At the PBEsol level, a single Co adatom on Ti(0001) with both in-plane lattice constants reduced by 1.5% (remark: the same calculation in r2SCAN+rVV10 missed its lab check on metal adatoms; the program warned about an electronic state; functionals disagree on its spin) shows an adsorption energy from the free atom (negative if bound) of -5.811 eV.

At the HISS level, the titanium-magnesium pair (TiHf–MgHf) in monoclinic HfO2 (P21/c) (net spin 0 μB at charge 0 and 1 μB at charge -1, in a metastable form at charge 0) (remark: may be a broken-symmetry spin state; one charge is never the lowest (negative U)) shows a mass-weighted displacement ΔQ between the charge states (0/-1) of 3.82 amu^½ Å and a largest displacement of an atom between the charge states (0/-1) of 0.18 Å.

At the r2SCAN level, F_i defect in amorphous Ga-Zn oxide, cation ratio Ga:Zn = 1:1 (at a site where it rests at charge -1 as a fluoride ion, with F bonded to Ga at 1.88 Å, Zn at 2.14 Å, Fermi level at the conduction band minimum, against ½F2) (remark: a learned potential made the glass; not checked against measurements; one site in one model) shows a formation energy (charge -1) of -3.53 eV.

According to LAK on r²SCAN geometries, an O atom (bonded to 1 In and 2 Ga; 2.31 Å from the defect) at an O vacancy holding one H (charge -1; as H on metal; the missing O was bonded to 1 In and 2 Ga; nearest metals Ga at 1.9 Å, In at 2.0 Å, Ga at 2.5 Å, Zn at 2.7 Å and In at 3.1 Å) in amorphous In-Ga-Zn oxide (In:Ga:Zn = 1:2:1) (remark: such values missed their lab check; a learned potential made the glass; metals trap two of the electrons, and in HSE06 such forms are almost never as stable as charge +1; includes a lasting rearrangement of the glass) has a quadrupole coupling C_Q of ¹⁷O of 5.75 MHz.